{"formula": "Ca₂NiMnO₆", "sg": "P312", "case": "600 K", "xc": "r²SCAN+U", "frequency below which heat is carried (50%) [cm-1]": 116, "frequency below which heat is carried (90%) [cm-1]": 280}
{"formula": "FeIn(BO₃)₂", "sg": "R3̄", "case": "300 K", "xc": "r²SCAN+U", "frequency below which heat is carried (50%) [cm-1]": 82, "frequency below which heat is carried (90%) [cm-1]": 217}